## PdSiZr (Pnma), (001)-plane biaxial strain: +4.5%, cell clamped out of plane
r²SCAN results
E$_{strain}$: 71.59 meV atom⁻¹
average of the two in-plane principal stresses (tension taken as positive): 13.87 GPa

## LuScSi (I4/mmm), -3% biaxial strain in the (001) plane, other dimensions held
r²SCAN results
remark: doubtful
E$_{strain}$: 25.45 meV atom⁻¹

## GaIn$_3$SSe$_3$ (Cm), +2% (100) biaxial strain
rev-vdW-DF2 results
E$_{strain}$: 5.196 meV atom⁻¹
average of the two in-plane principal stresses (tension taken as positive): 1.463 GPa

## As$_3$Sr$_2$Zn$_2$ (C2/m), -1.2% (001) biaxial strain
GGA-PBEsol results
E$_{strain}$: 2.661 meV atom⁻¹
average of the two in-plane principal stresses (tension taken as positive): -1.382 GPa

## Ag$_4$MgTi (Cmmm), uniaxial strain ε = -0.75% along [100]
EAM (force field) results
remark: doubtful: it relaxed to a cell whose proportions differ from the given one's by over 8%
E$_{strain}$: 0.182 meV atom⁻¹
uniaxial stress (+ tensile, − compressive): -0.410 GPa

## Bi$_2$GeO$_5$ (Cmc2$_1$), uniaxial strain ε = -1.2% along [010]
MACE-MPA-0 (machine-learned potential) results
E$_{strain}$: 0.652 meV atom⁻¹
uniaxial stress (+ tensile, − compressive): -1.142 GPa

## Ag$_2$CuInS$_4$ (I$\bar{4}$2m), (001)-plane biaxial strain: +1.6%, cell clamped out of plane
GGA-PBEsol results
E$_{strain}$: 4.577 meV atom⁻¹
average of the two in-plane principal stresses (tension taken as positive): 2.162 GPa

## InCuAl2O4 (P-6m2), -1.5% uniaxial strain along [11-20]
PET-MAD-S 1.6 (machine-learned potential) results
E$_{strain}$: 2.197 meV atom⁻¹
uniaxial stress (+ tensile, − compressive): -4.436 GPa

## Ba$_2$BiKO$_5$ (Immm), -1.5% (010) biaxial strain
SG4 results
E$_{strain}$: 4.825 meV atom⁻¹
average of the two in-plane principal stresses (tension taken as positive): -2.624 GPa

## Pd$_4$RhSc$_5$ (P4/mmm), -1% (100) biaxial strain
GGA-PBEsol results
remark: doubtful
E$_{strain}$: 2.054 meV atom⁻¹

## Al$_3$As$_6$Ga$_4$Sb (R3m), strained +0.75% in shear between [11$\bar{2}$0] and [0001]
SG4 results
E$_{strain}$: 0.136 meV atom⁻¹
stress in shear: 0.245 GPa

## HfIr$_2$Sc (P4$_2$/mmc), uniaxial strain ε = +1.2% along [100]
CHGNet 0.3.0 (machine-learned potential) results
E$_{strain}$: 0.072 meV atom⁻¹
uniaxial stress (+ tensile, − compressive): 0.130 GPa

## Al$_5$AsGaN$_5$ (P1), +2.4% (001) biaxial strain
PET-MAD-S 1.6 (machine-learned potential) results
E$_{strain}$: 13.14 meV atom⁻¹
average of the two in-plane principal stresses (tension taken as positive): 7.050 GPa

## Br$_2$H$_6$SSe (R3m), +1% (0001) biaxial strain
MACE-MPA-0+D3(BJ) (machine-learned potential) results
E$_{strain}$: 0.218 meV atom⁻¹
average of the two in-plane principal stresses (tension taken as positive): 0.182 GPa

## La$_4$N$_2$O$_3$ (C2/m), +0.8% (001) biaxial strain
SevenNet-l3i5 (machine-learned potential) results
E$_{strain}$: 1.038 meV atom⁻¹
average of the two in-plane principal stresses (tension taken as positive): 1.072 GPa

## Al$_2$Ga$_5$Sb$_7$ (I$\bar{4}$m2), uniaxial [001] strain of +2.4%, laterally clamped
PET-MAD-S 1.6+D3(BJ) (machine-learned potential) results
E$_{strain}$: 3.844 meV atom⁻¹
uniaxial stress (+ tensile, − compressive): 1.779 GPa

## PoSe2 (R-3m), +2% uniaxial strain along [1-100]
DFT-LDA results
E$_{strain}$: 1.723 meV atom⁻¹
uniaxial stress (+ tensile, − compressive): 1.006 GPa

## A15 PdV$_3$ (Pm$\bar{3}$n), uniaxial strain ε = +1.5% along [111]
PET-OMAD-S (machine-learned potential) results
E$_{strain}$: 1.857 meV atom⁻¹
uniaxial stress (+ tensile, − compressive): 2.959 GPa

## Al$_4$CO$_4$ (Cmc2$_1$), uniaxial strain ε = -0.5% along [100]
MACE-MPA-0 (machine-learned potential) results
E$_{strain}$: 0.210 meV atom⁻¹
uniaxial stress (+ tensile, − compressive): -1.069 GPa

## Cu4Al (P213), +1% biaxial strain in the (001) plane
EAM (force field) results
E$_{strain}$: 1.396 meV atom⁻¹
average of the two in-plane principal stresses (tension taken as positive): 1.728 GPa

## Fe$_{13}$Ge$_3$ (Pm$\bar{3}$m), uniaxial strain ε = +3% along [111]
GGA-PBEsol results
remark: doubtful
E$_{strain}$: 9.608 meV atom⁻¹

## C$_6$MoSi$_2$Ta$_2$W (Cm), (001)-plane biaxial strain: +2.4%, cell clamped out of plane
SevenNet-l3i5 (machine-learned potential) results
E$_{strain}$: 19.95 meV atom⁻¹
average of the two in-plane principal stresses (tension taken as positive): 10.22 GPa

## Pb5SnS3Te3 (P3m1), +2.4% uniaxial strain along [0001]
GGA-PBEsol results
E$_{strain}$: 2.215 meV atom⁻¹
uniaxial stress (+ tensile, − compressive): 1.082 GPa

## Mo$_3$Te$_4$ (R$\bar{3}$), -0.8% (11$\bar{2}$0) biaxial strain
r²SCAN results
E$_{strain}$: 0.553 meV atom⁻¹
average of the two in-plane principal stresses (tension taken as positive): -0.450 GPa